| formula | space group | case | method | remark | formation energy [eV] |
|---|---|---|---|---|---|
| Cs2ClBr | P4/mmm | neutral Br vacancy, 32-atom cell, from the pure elements | DFT (PBEsol) | - | 4.18 |
| Zr4Pd2O | Fd-3m | neutral H interstitial, 28-atom cell, from the pure elements | DFT (PBEsol) | - | -0.49 |
| WVSe₂Te₂ | P-6m2 | neutral Se self-interstitial (Seᵢ), 24-atom cell, from the pure elements | SevenNet-0 (machine-learned potential) | doubtful: it includes the strain energy of another functional's geometry | 1.26 |
| ordered Sn₀.₇₅Ge₀.₂₅O₂ | Pmmm | neutral O vacancy (VO) (site 3 of 4), 24-atom cell, from the pure elements | DFT (PBEsol) | - | 4.11 |
| YSi₂TaO₈ | I-4m2 | neutral O vacancy (VO) (site 2 of 2), 36-atom cell, from the pure elements | DFT (PBE) | - | 5.18 |
| SnSi7Ge8 | Pm | neutral Si-on-Ge antisite (site 7 of 8), 32-atom cell, from the pure elements | SevenNet-l3i5 (machine-learned potential) | - | 0.03 |
| Hf2SSeTe2 | Cm | neutral Se vacancy, 36-atom cell, from the pure elements | PBE+D3(BJ) | - | 3.19 |
| ordered Mg₀.₅Zn₀.₅Te | Pmn2₁ | neutral antisite Zn on the Te sublattice (ZnTe) (next to 3 Mg and 1 Zn), 32-atom cell, from the pure elements | DFT (PBE) | - | 3.57 |
| PbZrTe3 | R3m | neutral Te vacancy (site 3 of 3), 35-atom cell, from the pure elements | DFT-LDA | doubtful: it includes the strain energy of another functional's geometry | 1.07 |
| Hf₃Si₃N₈ | R3 | neutral Si vacancy (VSi), 28-atom cell, from the pure elements | DFT (PBEsol) | - | 6.70 |
| 2H-Ag | - | neutral Ag self-interstitial (Agᵢ), 36-atom cell, from the pure elements | GFN1-xTB (tight binding) | doubtful | 3.29 |
| VSiC₂ | P3m1 | neutral C self-interstitial (Cᵢ), 32-atom cell, from the pure elements | DFT (PBE) | doubtful: it includes the strain energy of another functional's geometry | 1.72 |
| L21-TiNi₂Al | - | neutral Al vacancy (VAl), 32-atom cell, from the pure elements | MACE-MPA-0 (machine-learned potential) | - | 3.09 |
| LaYAl₂O₆ | R32 | neutral antisite Y on the La sublattice (YLa), 40-atom cell, from the pure elements | SevenNet-l3i5 (machine-learned potential) | - | 0.14 |
| CaCdBi₄O₁₂ | Pm | neutral Bi vacancy (VBi) (site 1 of 2), 36-atom cell, from the pure elements | DFT (PBEsol) | - | 9.98 |
| Si₃CGe₂ | P3m1 | neutral antisite C on the Ge sublattice (CGe) (site 1 of 2), 24-atom cell, from the pure elements | DFT (PBEsol) | - | 0.37 |
| PdAuAg₂ | Pmm2 | neutral Ag vacancy (VAg) (next to 6 Ag, 2 Au and 4 Pd), 32-atom cell, from the pure elements | MACE-MPA-0 (machine-learned potential) | - | 0.89 |
| Na₂Cd₃S₄ | P-43m | neutral Na vacancy (VNa) (site 1 of 2), 36-atom cell, from the pure elements | PET-MAD-S 1.6 (machine-learned potential) | - | 2.16 |
| Si3Ge5 | P-43m | neutral Ge vacancy (next to 4 Ge), 32-atom cell, Si-rich | r2SCAN meta-GGA | - | 3.22 |
| spinel MgCo₂O₄ | - | neutral O vacancy (VO), 28-atom cell, from the pure elements | r2SCAN+rVV10 | doubtful: it includes the strain energy of another functional's geometry | 4.63 |
| ordered In₀.₅Ga₀.₅As | R3m | neutral As vacancy (VAs) (next to 1 Ga and 3 In), 32-atom cell, from the pure elements | revPBE | doubtful: it includes the strain energy of another functional's geometry | 1.92 |
| Pt₆Ge₂Si | P31m | neutral antisite Pt on the Ge sublattice (PtGe), 27-atom cell, from the pure elements | DFT-LDA | - | 1.86 |
| HfZr₂CN₂ | P3m1 | neutral antisite Hf on the Zr sublattice (HfZr) (next to 3 C and 3 N), 24-atom cell, from the pure elements | r2SCAN meta-GGA | - | -0.11 |
| ordered Ga₀.₂Al₀.₈Sb | Cm | neutral antisite Sb on the Al sublattice (SbAl) (site 2 of 2), 50-atom cell, from the pure elements | DFT-LDA | doubtful: it includes the strain energy of another functional's geometry | 1.57 |